| Formula | Space group | System | Theory | Remark | Result |
|---|---|---|---|---|---|
| W$_{3}$Mo$_{13}$ | Amm2 | neutral V$_{\mathrm{Mo}}$ center (site 2 of 7), 32-atom simulation cell | DFT (PBEsol) | doubtful | average DOS within approximately ±0.4 eV of the Fermi level 0.592 states/eV per atom |
| TiFe$_{4}$Zn | F$\bar{4}$3m | Mg$_{\mathrm{Zn}}$ center, 1/4 substitution | r2SCAN meta-GGA | doubtful | average DOS within approximately ±0.4 eV of the Fermi level 0.765 states/eV per atom; spin polarisation near the Fermi level -45.06 %; total magnetization of the cell 30.22 μB; largest atomic spin magnetic moment 2.465 μB |
| ScRuGa$_{5}$ | P4/mmm | Ta$_{\mathrm{Sc}}$ center, 1/4 substitution | v2-sregTM | - | average DOS within approximately ±0.4 eV of the Fermi level 0.369 states/eV per atom |
| Fe6Co5Pt | P-3m1 | Al substituting for Fe (next to 8 Co and 6 Fe), 1 in 18 | HISS | - | average DOS within approximately ±0.4 eV of the Fermi level 0.205 states/eV per atom; spin polarisation near the Fermi level -9.63 %; total magnetization of the cell 87.77 μB; largest atomic spin magnetic moment 3.632 μB |
| Sc$_{4}$TeSe | P2$_{1}$/m | - | DFT-LDA | - | average DOS within approximately ±0.4 eV of the Fermi level 1.018 states/eV per atom |
| IrPt$_{2}$PdSi$_{4}$ | Pm | - | DFT-LDA | - | average DOS within approximately ±0.4 eV of the Fermi level 0.240 states/eV per atom |
| Hf$_{5}$NbRu$_{6}$ | Immm | neutral V$_{\mathrm{Hf}}$ center (site 2 of 3), 24-atom simulation cell | HSE06 hybrid DFT | - | average DOS within approximately ±0.4 eV of the Fermi level 0.189 states/eV per atom |
| EuFe$_{2}$P$_{2}$ | I4/mmm | neutral V$_{\mathrm{Fe}}$ center, 25-atom simulation cell | DFT (PBEsol) | - | average DOS within approximately ±0.4 eV of the Fermi level 1.443 states/eV per atom; spin polarisation near the Fermi level 60.59 %; total magnetization of the cell 33.94 μB; largest atomic spin magnetic moment 6.647 μB |
| YNiZn4 | P-6m2 | - | DFT (PBEsol) | - | average DOS within approximately ±0.4 eV of the Fermi level 0.538 states/eV per atom; Voigt–Reuss–Hill shear modulus 53.67 GPa; Young's modulus (Voigt–Reuss–Hill average) 138.0 GPa; C$_{11}$ 169.2 GPa; C$_{12}$ 73.76 GPa; C$_{13}$ 68.78 GPa |
| ScNi$_{6}$P$_{4}$ | P$\bar{6}$m2 | neutral V$_{\mathrm{Ni}}$ center (4-fold site), 33-atom simulation cell | HSE12s | - | average DOS within approximately ±0.4 eV of the Fermi level 0.313 states/eV per atom |
| Ta3Ti2C5 | R-3m | - | SG4 | - | average DOS within approximately ±0.4 eV of the Fermi level 0.295 states/eV per atom |
| TiPtTe4 | P-3m1 | Sb substituting for Te (next to 3 Ti), 1 in 16 | r2SCAN+D3(BJ) | doubtful | average DOS within approximately ±0.4 eV of the Fermi level 0.346 states/eV per atom |
| V$_{3}$Pd$_{2}$ | I4/mmm | neutral v$_{\mathrm{V}}$ center (13-fold site), 25-atom simulation cell | DFT (PBEsol) | - | average DOS within approximately ±0.4 eV of the Fermi level 0.958 states/eV per atom |
| Sc$_{3}$CoGa$_{3}$Ge$_{2}$ | P31m | Al$_{\mathrm{Ge}}$ center, 1/6 substitution | HSE06 hybrid DFT | - | average DOS within approximately ±0.4 eV of the Fermi level 0.206 states/eV per atom |
| Pd$_{3}$In$_{2}$As | Cmc2$_{1}$ | - | DFT (PBEsol) | - | average DOS within approximately ±0.4 eV of the Fermi level 0.435 states/eV per atom; Voigt–Reuss–Hill shear modulus 31.36 GPa; Young's modulus (Voigt–Reuss–Hill average) 86.76 GPa; isotropic Poisson ratio (VRH) 0.383; polycrystalline longitudinal sound velocity 4.207 km/s; polycrystalline shear wave velocity 1.829 km/s |
| La$_{3}$PdSn$_{3}$Ge$_{2}$ | P31m | - | DFT (PBEsol) | - | average DOS within approximately ±0.4 eV of the Fermi level 0.610 states/eV per atom |
| Ca$_{4}$Au$_{5}$Si$_{3}$ | Cm | - | HSE06 hybrid DFT | - | average DOS within approximately ±0.4 eV of the Fermi level 0.254 states/eV per atom |
| MoRu2Ni | P4/mmm | Co substituting for Ru, 1 in 16 | r2SCAN meta-GGA | - | average DOS within approximately ±0.4 eV of the Fermi level 0.726 states/eV per atom; spin polarisation near the Fermi level 3.39 %; total magnetization of the cell 2.122 μB; largest atomic spin magnetic moment 1.719 μB |
| CrPdAg2 | P4/mmm | - | optB86b-vdW | - | average DOS within approximately ±0.4 eV of the Fermi level 0.647 states/eV per atom; spin polarisation near the Fermi level 72.53 %; largest atomic spin magnetic moment 3.726 μB |
| La2Pd4InGe3 | P-4m2 | neutral O interstitial, 30-atom cell | DFT (PBEsol) | - | average DOS within approximately ±0.4 eV of the Fermi level 0.515 states/eV per atom |
| Y2PdGa7 | P-4m2 | Cd substituting for Ga (site 2 of 5), 1 in 28 | HSE06 hybrid DFT | - | average DOS within approximately ±0.4 eV of the Fermi level 0.239 states/eV per atom |
| Ge2Te3 | P-31m | - | LAK | - | average DOS within approximately ±0.4 eV of the Fermi level 0.327 states/eV per atom |
| Zr$_{4}$PtAg | P4/mmm | - | vdW-DF3-opt1 | - | average DOS within approximately ±0.4 eV of the Fermi level 0.667 states/eV per atom |
| Sc$_{5}$Co$_{2}$Te | Fmmm | Bi$_{\mathrm{Sc}}$ center (4-fold site), 1/20 substitution | DFT (PBEsol) | - | average DOS within approximately ±0.4 eV of the Fermi level 0.995 states/eV per atom |